Calculated properties

Compound & System & Method & Remark & Result \\
\hline
a-InGaZnO (In:Ga:Zn = 1:2:1) & Zn atom (bonded to 4 O; 3.59 Å from the defect) at an O vacancy holding one H (charge +1; as H on metal; the missing O was bonded to 3 Ga; nearest metals Ga at 1.9 Å, Ga at 2.3 Å, Ga at 2.3 Å, Zn at 2.5 Å and Ga at 3.4 Å) & DFT (r2SCAN) & such values missed their lab check; a learned potential made the glass & C_Q (e²qQ/h) of ⁶⁷Zn 33.0 MHz; asymmetry η$_Q$ of the quadrupole coupling tensor 0.31 \\
a-InGaZnO (In:Ga:Zn = 5:1:3) & Zn atom (bonded to 4 O; 3.45 Å from the defect) at an O vacancy holding one H (charge +1; as H on metal; the missing O was bonded to 2 In, 1 Ga and 1 Zn; nearest metals In at 2.0 Å, In at 2.2 Å, Zn at 2.5 Å, Ga at 2.8 Å and Zn at 3.6 Å) & LAK on r2SCAN geometries & such values missed their lab check; a learned potential made the glass; the structure isn't a minimum in HSE06 & C_Q (e²qQ/h) of ⁶⁷Zn 17.3 MHz \\
amorphous InGaZnO4 of low density (5.53 g/cm³) & Zn atom (bonded to 4 O at 1.94 to 2.04 Å) (the highest in coupling of 3 such), defect-free, quenched sample 1 & DFT (r2SCAN) & such values missed their lab check; a learned potential made the glass & C_Q (e²qQ/h) of ⁶⁷Zn 22.5 MHz; asymmetry η$_Q$ of the quadrupole coupling tensor 0.75 \\
amorphous Ga-Zn-O with Ga:Zn = 1:1 & Zn atom (bonded to 4 O; 3.22 Å from the defect) at an O vacancy (charge 0; the missing O was bonded to 3 Ga; nearest metals Ga at 1.5 Å, Ga at 1.7 Å, Ga at 2.7 Å, Zn at 3.1 Å and Zn at 3.2 Å) & LAK on r2SCAN geometries & such values missed their lab check; a learned potential made the glass & C_Q (e²qQ/h) of ⁶⁷Zn -26.0 MHz \\
amorphous In-Ga-Zn oxide (In:Ga:Zn = 5:1:6) & Zn atom (bonded to 5 O; to 4 O without the defect; 2.33 Å from the defect) at interstitial H (charge -1; as a hydroxyl; nearest metals Zn at 2.3 Å, Zn at 2.3 Å, Zn at 2.5 Å, In at 2.6 Å and Ga at 2.7 Å) & LAK on r2SCAN geometries & such values missed their lab check; a learned potential made the glass; it may ionize in a larger cell; metals trap two of the electrons, and in HSE06 such forms are almost never as stable as charge +1; includes a lasting rearrangement of the glass & C_Q (e²qQ/h) of ⁶⁷Zn 16.7 MHz \\
amorphous In-Zn-O with In:Zn = 1:5 & Zn atom (bonded to 4 O; 3.38 Å from the defect) at an O vacancy holding one H (charge -1; as H on metal; the missing O was bonded to 4 Zn; nearest metals Zn at 1.8 Å, Zn at 1.9 Å, Zn at 2.4 Å, Zn at 2.6 Å and Zn at 3.2 Å) & LAK on r2SCAN geometries & such values missed their lab check; a learned potential made the glass; it may ionize in a larger cell; metals trap two of the electrons, and in HSE06 such forms are almost never as stable as charge +1 & C_Q (e²qQ/h) of ⁶⁷Zn -17.4 MHz \\
amorphous In-Zn-O with In:Zn = 1:1 & Zn atom (bonded to 4 O; 2.45 Å from the defect) at an O vacancy (charge 0; the missing O was bonded to 1 In and 3 Zn; nearest metals In at 1.5 Å, Zn at 1.7 Å, Zn at 2.4 Å, Zn at 2.4 Å and In at 3.4 Å) & DFT (r2SCAN) & such values missed their lab check; a learned potential made the glass & C_Q (e²qQ/h) of ⁶⁷Zn 29.3 MHz; asymmetry η$_Q$ of the quadrupole coupling tensor 0.79 \\
amorphous Ga-Zn-O with Ga:Zn = 1:5 & Zn atom (bonded to 4 O; 3.92 Å from the defect) at an O vacancy (charge +2; the missing O was bonded to 4 Zn; nearest metals Zn at 2.1 Å, Zn at 2.3 Å, Zn at 2.3 Å, Zn at 2.4 Å and Zn at 2.9 Å) & HSE06 on r2SCAN geometries & such values missed their lab check; a learned potential made the glass; the sign means little, as η is near 1 & C_Q (e²qQ/h) of ⁶⁷Zn 15.3 MHz \\
a-InGaZnO (In:Ga:Zn = 2:2:1) & Zn atom (bonded to 4 O; 2.61 Å from the defect) at interstitial H (charge +1; as a hydroxyl; nearest metals Ga at 2.3 Å, Ga at 2.5 Å, Zn at 2.6 Å, In at 2.7 Å and Zn at 3.2 Å) & HSE06 on r2SCAN geometries & such values missed their lab check; a learned potential made the glass & C_Q (e²qQ/h) of ⁶⁷Zn -22.9 MHz \\
a-InGaZnO (In:Ga:Zn = 2:1:1) & Zn atom (bonded to 4 O; 2.37 Å from the defect) at an O vacancy holding two H (charge +2; as one H on metal and a hydroxyl; the missing O was bonded to 3 In and 1 Zn; nearest metals Zn at 1.8 Å, In at 2.1 Å, In at 2.4 Å, In at 2.4 Å and Ga at 3.8 Å) & LAK on r2SCAN geometries & such values missed their lab check; a learned potential made the glass & C_Q (e²qQ/h) of ⁶⁷Zn -18.8 MHz \\
a-InGaZnO (In:Ga:Zn = 1:1:4) & Zn atom (with a share of the trapped electrons; neighbours O at 1.96, 2.00 and 2.08 Å; nearest metal Zn at 2.58 Å; 5.12 Å from the defect) at interstitial H (charge -1; as a hydroxyl; nearest metals Zn at 2.5 Å, In at 2.5 Å, Zn at 2.6 Å, Zn at 2.6 Å and In at 2.7 Å) & DFT (r2SCAN) & such values missed their lab check; a learned potential made the glass; it may ionize in a larger cell; metals trap two of the electrons, and in HSE06 such forms are almost never as stable as charge +1; includes a lasting rearrangement of the glass & C_Q (e²qQ/h) of ⁶⁷Zn 21.2 MHz; asymmetry η$_Q$ of the quadrupole coupling tensor 0.87 \\
a-InGaZnO (In:Ga:Zn = 4:2:3) & Zn atom (bonded to 3 O; to 5 O without the defect; 1.96 Å from the defect) at an O vacancy (charge 0; the missing O was bonded to 1 In, 1 Ga and 2 Zn; nearest metals Ga at 1.7 Å, Zn at 1.9 Å, Zn at 2.0 Å, In at 2.9 Å and Ga at 3.2 Å) & HSE06 on r2SCAN geometries & such values missed their lab check; a learned potential made the glass; the sign means little, as η is near 1 & C_Q (e²qQ/h) of ⁶⁷Zn 14.6 MHz \\
amorphous In-Zn-O with In:Zn = 1:3 & Zn atom (bonded to 4 O; 2.85 Å from the defect) at interstitial H (charge -1; as H on metal; nearest metals Zn at 1.6 Å, Zn at 1.9 Å, In at 2.7 Å, Zn at 2.9 Å and Zn at 2.9 Å) & DFT (r2SCAN) & such values missed their lab check; a learned potential made the glass; usually not the lowest form at this charge; includes a lasting rearrangement of the glass & C_Q (e²qQ/h) of ⁶⁷Zn 24.7 MHz; asymmetry η$_Q$ of the quadrupole coupling tensor 0.46 \\
a-InGaZnO (In:Ga:Zn = 1:3:6) & Zn atom (bonded to 5 O at 1.93 to 2.43 Å), non-defective cell, melt-quench realization 3 & HSE06 on r2SCAN geometries & such values missed their lab check; a learned potential made the glass & C_Q (e²qQ/h) of ⁶⁷Zn -24.5 MHz \\
a-InGaZnO (In:Ga:Zn = 1:3:2) & Zn atom (bonded to 4 O; 3.61 Å from the defect) at interstitial H (charge -1; as H on metal; nearest metals Ga at 1.5 Å, Zn at 2.5 Å, In at 2.5 Å, Ga at 3.0 Å and Zn at 3.4 Å) & DFT (r2SCAN) & such values missed their lab check; a learned potential made the glass; usually not the lowest form at this charge; the sign means little, as η is near 1 & C_Q (e²qQ/h) of ⁶⁷Zn 17.8 MHz; asymmetry η$_Q$ of the quadrupole coupling tensor 0.90 \\
a-InGaZnO (In:Ga:Zn = 1:1:2) & Zn atom (bonded to 4 O; 2.88 Å from the defect) at interstitial H (charge -1; as a hydroxyl; nearest metals Zn at 2.5 Å, Zn at 2.5 Å, Zn at 2.6 Å, Ga at 2.7 Å and In at 2.8 Å) & LAK on r2SCAN geometries & such values missed their lab check; a learned potential made the glass; metals trap two of the electrons, and in HSE06 such forms are almost never as stable as charge +1; includes a lasting rearrangement of the glass & C_Q (e²qQ/h) of ⁶⁷Zn -27.8 MHz \\